First-principles data

When orthorhombic ordered Hg0.5Cd0.5S (Pmn2_1, no. 31) (at T = 300 K) is calculated with r2SCAN+rVV10, the lattice thermal conductivity κL in the a direction is 1.2 W/m-K, the lattice thermal conductivity along [010] is 0.67 W/m-K and the κ_lat (c axis) is 1.0 W/m-K.
When monoclinic InWO4 (P2_1/c, no. 14) is calculated with r2SCAN+U and HSE06, the wavenumber of the most intense infrared band is 539 1/cm, the integrated IR intensity (strongest peak) is 1445 km/mol, the infrared intensity sum is 8181 km/mol and the wavenumber of the highest-lying longitudinal polar phonon is 734 1/cm.
We ran r2SCAN and HSE06 on monoclinic NaNd2OsO6 (P2_1/c, no. 14) and found that its static dielectric constant κ is 16.
When valence-band holes in hexagonal ordered W0.25Mo0.75Se2 (P-6m2, no. 187) is calculated with r2SCAN + SOC (remark: The undoped crystal's own electrons and holes change the coefficient by 10 μV/K or more up to 10¹⁸ per cm³ at 900 K, and the second set's often at heavier doping and lower temperature too. Those values hang on the gap, and on giving electrons and holes the same relaxation time. r2SCAN usually makes a gap too narrow), the S (900 K, doping 1e+18 cm⁻³) is 375 μV/K, the S (900 K, doping 1e+19 cm⁻³) is 442 μV/K, the S (900 K, doping 1e+20 cm⁻³) is 253 μV/K and the S (900 K, doping 1e+21 cm⁻³) is 108 μV/K.
When orthorhombic KTl4I5 (Immm, no. 71) is calculated with r2SCAN+rVV10, the specific heat capacity at constant volume cV (T = 298 K) is 0.166 J/(g K).
We ran HSE06 + SOC on n-type conduction in 2H-copper aluminum dioxide (P6_3/mmc, no. 194) and found that its S (900 K, doping 1e+18 cm⁻³) is -651 μV/K, its S (900 K, doping 1e+19 cm⁻³) is -454 μV/K, its S (900 K, doping 1e+20 cm⁻³) is -269 μV/K and its S (900 K, doping 1e+21 cm⁻³) is -147 μV/K.
When valence-band holes in orthorhombic ordered Cd0.2Zn0.8Se0.8S0.2 (Imm2, no. 44) is calculated with r2SCAN + SOC, the maximum power factor divided by relaxation time at 600 K with a Seebeck coefficient magnitude of at least 100 μV/K is 25 ×10¹⁰ W/(m K² s).
When rhombohedral lithium hexafluoroniobate (R-3, no. 148) is calculated with r2SCAN, the rms atomic displacement of lithium per Cartesian direction at 0 K is 0.091 angstrom, the rms atomic displacement of niobium per Cartesian direction at 0 K is 0.040 angstrom and the rms atomic displacement of fluorine per Cartesian direction at 0 K is 0.071 angstrom.